Calculated properties

In2ClI (space group Amm2), +1.5% uniaxial strain along [010], other dimensions held
functional: rev-vdW-DF2
directionally averaged hole effective mass (harmonic mean): 0.330 m_0
strain-induced change in total energy: 0.424 meV/atom
σ (uniaxial, tension positive): 0.356 GPa

Zn₂Mg₃O₅ (space group R3̄m), at 8 GPa
functional: LAK
directionally averaged hole effective mass (harmonic mean): 1.259 m_0

CaV₂O₆ (calcium metavanadate) (space group C2/m), at 6 GPa
functional: DFT (PBE)
directionally averaged hole effective mass (harmonic mean): 1.985 m_0

MgSn5O6 (space group P3m1)
functional: BLYP
directionally averaged hole effective mass (harmonic mean): 2.806 m_0